{"compound": "ferroelectric lithium niobate", "system": "aluminum replacing niobium", "method": "DD-RSH-CAM", "remark": "this charge state isn't settled", "nearest-neighbor Al-O distance (charge state +4) [Å]": 1.76, "Al displacement from the ideal lattice site, charge state +4 [Å]": 0.49, "nearest-neighbor Al-O distance (charge state +3) [Å]": 1.73, "Al displacement from the ideal lattice site, charge state +3 [Å]": 0.77, "nearest-neighbor Al-O distance (charge state +1) [Å]": 1.76, "Al displacement from the ideal lattice site, charge state +1 [Å]": 0.59}
{"compound": "corundum-type gallium oxide", "system": "interstitial aluminum atom", "method": "DD-RSH-CAM", "nearest-neighbor Al-O distance (charge state +3) [Å]": 1.88}
{"compound": "ZnInGaO₄ (indium gallium zinc oxide)", "space_group": "R3m", "system": "aluminum replacing zinc", "method": "r²SCAN", "nearest-neighbor Al-O distance (charge state +1) [Å]": 1.82, "Al displacement from the ideal lattice site, charge state +1 [Å]": 0.07}
{"compound": "argutite (germanium dioxide)", "system": "interstitial aluminum atom", "method": "HSE06", "remark": "this charge state isn't settled", "nearest-neighbor Al-O distance (charge state +3) [Å]": 1.75}
{"compound": "ferroelectric LiTaO3", "space_group": "R3c", "system": "interstitial Al", "method": "DD-RSH-CAM", "remark": "the guest may have taken a host atom's site; this charge state isn't settled", "nearest-neighbor Al-O distance (charge state +3) [Å]": 1.89, "nearest-neighbor Al-O distance (charge state +2) [Å]": 1.85}
{"compound": "m-hafnium oxide", "system": "aluminum replacing hafnium", "method": "r²SCAN", "nearest-neighbor Al-O distance (charge state 0) [Å]": 1.86, "Al displacement from the ideal lattice site, charge state 0 [Å]": 0.35}